Simulation summary

crystal & space group & case & method & result & experiment \\
\hline
hexagonal InGaO3 & - & - & an independent-particle absorption spectrum (r²SCAN+rVV10, shifted to HSE06's gap) & calculated energy of the absorption threshold above the fundamental gap 0.26 eV; Δn(589 nm) 0.016; n(589 nm) 1.98 & - \\
Ba2SeO5 & Pnma & - & an independent-particle absorption spectrum (r²SCAN, shifted to HSE06's gap) & calculated energy of the absorption threshold above the fundamental gap 0.76 eV; Δn(589 nm) 0.068; n(589 nm) 1.90 & - \\
CaAg2SiSe4 & I222 & gap: own, wavelength: 589, thickness: 500 & r²SCAN & calculated energy of the absorption threshold above the fundamental gap 1.52 eV; calculated Kane energy EP of the lowest direct interband transition 0.05 eV; n(589 nm) 2.78; Δn(589 nm) 0.283 & - \\
Mn5O8 & C2/m & gap: HSE06, wavelength: 589, thickness: 50 & an independent-particle absorption spectrum (r²SCAN+U, shifted to HSE06's gap) & calculated energy of the absorption threshold above the fundamental gap 0.03 eV; n(589 nm) 2.69; Δn(589 nm) 0.298 & - \\
ordered Na0.75Li0.25GaSi2O6 & P2 & - & an independent-particle absorption spectrum (r²SCAN, shifted to HSE06's gap) & calculated energy of the absorption threshold above the fundamental gap 0.21 eV; Δn(589 nm) 0.009; n(589 nm) 1.67 & - \\
Cu2ZnGeTe2S2 & C2 & - & an independent-particle absorption spectrum (r²SCAN+rVV10, shifted to HSE06's gap) & calculated energy of the absorption threshold above the fundamental gap 0.04 eV; Δn(589 nm) 0.771; n(589 nm) 3.35 & - \\
rock salt magnesium sulfide & - & - & an independent-particle absorption spectrum (r²SCAN, shifted to HSE06's gap) & calculated energy of the absorption threshold above the fundamental gap 1.05 eV; Δn(589 nm) 0.000; n(589 nm) 2.32 & refractive index = 2.271 (at 589 nm, 298 K) \\
Y4Ti3SnO14 & R-3m & - & an independent-particle absorption spectrum (r²SCAN, shifted to HSE06's gap) & calculated energy of the absorption threshold above the fundamental gap 0.02 eV; Δn(589 nm) 0.050; n(589 nm) 2.16 & - \\
ZnGa2GeN4 & I-42m & - & an independent-particle absorption spectrum (r²SCAN, shifted to HSE06's gap) & calculated energy of the absorption threshold above the fundamental gap 0.07 eV; Δn(589 nm) 0.003; n(589 nm) 2.30 & - \\
Ba3W2O9 & C2/c & gap: HSE06, wavelength: 589, thickness: 500 & an independent-particle absorption spectrum (r²SCAN, shifted to HSE06's gap) & calculated energy of the absorption threshold above the fundamental gap 0.11 eV; n(589 nm) 2.16; Δn(589 nm) 0.106 & - \\
Sb2Se3 & Pnma & - & an independent-particle absorption spectrum (r²SCAN, shifted to HSE06's gap) & calculated energy of the absorption threshold above the fundamental gap 0.06 eV; Δn(589 nm) 1.869; n(589 nm) 5.44 & refractive index = 4.939 (at 800 nm, crystalline state, ellipsometry) \\
CaFe2O4-type strontium yttrium oxide & - & - & an independent-particle absorption spectrum (r²SCAN, shifted to HSE06's gap) & calculated energy of the absorption threshold above the fundamental gap 0.65 eV; Δn(589 nm) 0.037; n(589 nm) 1.93 & - \\
ordered Sn0.5Ge0.5O2 & I41md & - & an independent-particle absorption spectrum (r²SCAN, shifted to HSE06's gap) & calculated energy of the absorption threshold above the fundamental gap 0.76 eV; Δn(589 nm) 0.072; n(589 nm) 1.98 & - \\
Mg2ZnTe3 & Cc & gap: own, wavelength: 589, thickness: 500 & an independent-particle absorption spectrum (r²SCAN, shifted to HSE06's gap) & calculated energy of the absorption threshold above the fundamental gap 0.04 eV; n(589 nm) 2.59; Δn(589 nm) 0.012 & - \\
Ca3AgHf3F20 & P63/m & gap: HSE06, wavelength: 589, thickness: 500 & an independent-particle absorption spectrum (r²SCAN, shifted to HSE06's gap) & calculated energy of the absorption threshold above the fundamental gap 0.01 eV; n(589 nm) 1.72; Δn(589 nm) 0.621 & - \\
Ga2Te5 & C2/m & - & an independent-particle absorption spectrum (r²SCAN, shifted to HSE06's gap) & calculated energy of the absorption threshold above the fundamental gap 0.50 eV; Δn(589 nm) 3.527; n(589 nm) 5.57 & - \\
CuPt-ordered In0.5Ga0.5P & - & gap: HSE06, wavelength: 589, thickness: 500 & an independent-particle absorption spectrum (r²SCAN, shifted to HSE06's gap) & calculated energy of the absorption threshold above the fundamental gap 0.16 eV; n(589 nm) 3.36; Δn(589 nm) 0.044 & - \\
CsMgH3 & R-3m & - & an independent-particle absorption spectrum (r²SCAN, shifted to HSE06's gap) & calculated energy of the absorption threshold above the fundamental gap 0.76 eV; Δn(589 nm) 0.003; n(589 nm) 1.86 & - \\
TiSnO4 & Cmmm & - & an independent-particle absorption spectrum (r²SCAN, shifted to HSE06's gap) & calculated energy of the absorption threshold above the fundamental gap 0.70 eV; Δn(589 nm) 0.209; n(589 nm) 2.23 & - \\
KInO2 & R-3m & gap: own, wavelength: 589, thickness: 500 & r²SCAN & calculated energy of the absorption threshold above the fundamental gap 0.41 eV; calculated Kane energy EP of the lowest direct interband transition 0.00 eV; n(589 nm) 1.91; Δn(589 nm) 0.081 & - \\
Y4O4S3 & Amm2 & - & an independent-particle absorption spectrum (r²SCAN, shifted to HSE06's gap) & calculated energy of the absorption threshold above the fundamental gap 0.66 eV; Δn(589 nm) 0.600; n(589 nm) 2.40 & - \\
Ti9SnO20 & C2/m & - & an independent-particle absorption spectrum (r²SCAN, shifted to HSE06's gap) & calculated energy of the absorption threshold above the fundamental gap 0.55 eV; Δn(589 nm) 0.204; n(589 nm) 2.47 & - \\
ZnBeTe2 & P-4m2 & - & an independent-particle absorption spectrum (r²SCAN, shifted to HSE06's gap) & calculated energy of the absorption threshold above the fundamental gap 0.73 eV; Δn(589 nm) 0.029; n(589 nm) 2.89 & - \\
Sr2Cu2ZrS5 & C2/m & - & an independent-particle absorption spectrum (r²SCAN, shifted to HSE06's gap) & calculated energy of the absorption threshold above the fundamental gap 0.26 eV; Δn(589 nm) 0.577; n(589 nm) 2.95 & - \\